Simulation summary

LuGaAl2O6 (R3) was studied in PBE, where its effective mass of electrons equals 0.36 m₀.
Within LDA (VWN), anatase TiO2 (I41/amd) is found to have an effective mass of electrons of 0.56 m₀. Experimentally, it has an electron mass of 1 m_e (anatase, single crystal).
Within PBE, Na2SrSnO4 (P-6m2) (+1.6% [0001] uniaxial strain) is found to have an effective mass of electrons of 0.44 m₀.
Within PBE, tungstia (Cmcm) (sheared by +1.5% between the [001] and [100] axes) is found to have an effective mass of electrons of 0.37 m₀. As measured, unstrained WO3 (P21/c) has an electron mass of 0.9 m_e (298 K, approximate value).
CaZn2P2 (P-3m1) (+2% biaxial strain in the (0001) plane) was studied in PBEsol+D3(BJ), where its effective mass of electrons equals 0.32 m₀.
cristobalite-type BPO4 (I-4) was studied in PBEsol, where its effective mass of electrons equals 0.58 m₀.
R-Nb2O5 (C2/m) (+2% uniaxial strain along [100], other dimensions held) was studied in PBE, where its effective mass of electrons equals 0.58 m₀. In experiments on Nb2O5 (α), the electron mass is 4 m_e (oxygen-deficient, n-type, Seebeck effect).
GeSi2O6 (C222) (ε_biax = +3% in the (001) plane) was studied in PBEsol (remark: doubtful: the differences between the cells may be largely numerical noise or rounding), where its effective mass of electrons equals 0.53 m₀.